Computed values

crystal; space group; method; remark; energy of mixing from CdZnGa4O8 and CdZnAl4O8 in the F-43m structure [meV/atom]
CdZnAl2Ga2O8; Imm2; LAK; doubtful: it includes the strain energy of another functional's geometry; 5.105